Calculated properties

a free-standing (110) film of 8 cation layers cut from monoclinic (P21/c) Hf0.5Zr0.5O2 (Hf and Zr in alternate planes, at +1.5% biaxial strain, bare) was studied in r²SCAN+rVV10 (remark: this method missed its lab check), where its deviation of the cation interplanar spacing d_7,8 from its bulk value (planes indexed from the higher-vacuum-level surface) equals -17.3 %.

an unsupported 8-cation-layer (101) slab cleaved from ferroelectric o-HfO2 (Pca21) (polar axis ∥ c, surface O-to-F exchange (2 F per O) at a coverage of 2 exchanged O per 36 Å² on each face) was studied in r²SCAN+rVV10 (remark: not checked against measurements; it may have no barrier to the lower form; only metastable), where its deviation of the cation interplanar spacing d_7,8 from its bulk value (planes indexed from the surface with positive polarization charge) equals -4.5 %.